## Ta<sub>5</sub>MoN<sub>6</sub> (space group P-6)
DFT (r2SCAN) results
remark: doubtful
N(E) within ~0.4 eV of E<sub>F</sub>: 0.275 states/eV per atom

## Ag<sub>3</sub>Pt<sub>5</sub> (space group Amm2)
DFT (r2SCAN) results
N(E) within ~0.4 eV of E<sub>F</sub>: 0.747 states/eV per atom

## Ca3AlO (space group Pm-3m)
DFT-PBEsol results
N(E) within ~0.4 eV of E<sub>F</sub>: 0.566 states/eV per atom

## La<sub>4</sub>Rh<sub>4</sub>AgAu (space group C2/m)
DFT (r2SCAN) results
N(E) within ~0.4 eV of E<sub>F</sub>: 0.584 states/eV per atom
Voigt–Reuss–Hill shear modulus: 16.61 GPa
Hill-averaged Young's modulus: 46.72 GPa
ω<sub>max</sub>(Γ) of the simulation cell: 166.8 1/cm
alloy formation enthalpy from the Cmmm parent compounds La<sub>2</sub>Rh<sub>2</sub>Au and La<sub>2</sub>Rh<sub>2</sub>Ag: 0.286 meV atom⁻¹
Poisson's ratio (Voigt–Reuss–Hill average): 0.406